DFT results

Crystal & Space group & Functional & Mean electron effective mass [electron masses] \\
\hline
TiSiO4 & P63mc & LDA & 2.74 \\